Computed values

MgRaSi (No. 129) / r2SCAN / shear modulus G 23 GPa / E-modulus 56 GPa
CsRh8Sb5 (P4/mmm) / r2SCAN / shear modulus G 36 GPa / E-modulus 92 GPa
Hf6BaN8 (No. 10) / r²SCAN+rVV10 / shear modulus G 94 GPa / E-modulus 239 GPa
NiLuEr (No. 62) / r2SCAN / shear modulus G 23 GPa / E-modulus 63 GPa
Sn10Ga3Zn3Ni8 (No. 160) / r2SCAN / shear modulus G 42 GPa / E-modulus 112 GPa
Pt2Ta8C7 (No. 123) / r2SCAN / shear modulus G 150 GPa / E-modulus 386 GPa
Ca2Pd2Sb (Immm) / PBEsol / shear modulus G 32 GPa / E-modulus 83 GPa
Cu2BaO4 (No. 88) / r2SCAN / shear modulus G 32 GPa / E-modulus 87 GPa
lithium aluminium oxide (No. 33) / r2SCAN / shear modulus G 63 GPa / E-modulus 156 GPa
Sc3InAs4O16 (No. 115) / r2SCAN / shear modulus G 73 GPa / E-modulus 190 GPa
α-LiFeO2-type lithium indate / r²SCAN+rVV10 / shear modulus G 65 GPa / E-modulus 165 GPa
SnZn2Se4 (No. 82) / r²SCAN+rVV10 / shear modulus G 24 GPa / E-modulus 61 GPa
rhombohedral perovskite potassium metaniobate / r2SCAN / shear modulus G 41 GPa / E-modulus 111 GPa
Ga3AsS3 (No. 7) / r²SCAN+rVV10 / shear modulus G 31 GPa / E-modulus 76 GPa
MoZrN2 (No. 194) / r2SCAN / shear modulus G 124 GPa / E-modulus 326 GPa
IrCo3 (No. 194) / r2SCAN / shear modulus G 87 GPa / E-modulus 233 GPa
BeBaSiO2F4 (No. 4) / r2SCAN / shear modulus G 17 GPa / E-modulus 42 GPa
Mn2Ni5Al (P4/mmm) / r2SCAN / shear modulus G 84 GPa / E-modulus 217 GPa
Ca3P2 (R-3c) / r2SCAN / shear modulus G 21 GPa / E-modulus 54 GPa
Cd3K2Te4 (No. 62) / r²SCAN+rVV10 / shear modulus G 11 GPa / E-modulus 27 GPa
lanthanum orthoarsenate (No. 141) / r2SCAN / shear modulus G 37 GPa / E-modulus 100 GPa
Y12Co35PtB24 (Cmmm) / r2SCAN / shear modulus G 139 GPa / E-modulus 341 GPa
SnAl2S4 (No. 79) / r2SCAN / shear modulus G 22 GPa / E-modulus 52 GPa
Sc2La2O (No. 123) / r2SCAN / shear modulus G 45 GPa / E-modulus 109 GPa
CuBS2 (No. 4) / r2SCAN / shear modulus G 69 GPa / E-modulus 173 GPa
GeSi4As (No. 88) / r²SCAN+D4 / shear modulus G 57 GPa / E-modulus 137 GPa
HgCuTi2 (No. 99) / r2SCAN / shear modulus G 46 GPa / E-modulus 122 GPa
Ni16Mg6As7 (No. 225) / r2SCAN / shear modulus G 62 GPa / E-modulus 163 GPa
V3AlSr8O16 (No. 12) / r²SCAN+U / shear modulus G 80 GPa / E-modulus 200 GPa
Ba2NiGe2 (P-1) / r2SCAN / shear modulus G 16 GPa / E-modulus 41 GPa
TiGeO4 (No. 51) / r²SCAN+U / shear modulus G 49 GPa / E-modulus 137 GPa
Ti3Sc3C4 (No. 12) / r2SCAN / shear modulus G 72 GPa / E-modulus 181 GPa